Computed values

monoclinic HfO2 (P2_1/c), Sn atom occupying a Hf lattice site adjacent to a Ti atom occupying a Hf lattice site, charge +1, spin 1/2, about C1 symmetry, nucleus: Ti with 7 O at 1.89 to 2.24 Å, part of the defect, 2.06 Å from the atom with the most spin; r2SCAN on HSE06 geometries; net spin on the atom (in its Voronoi cell): -0.035 electrons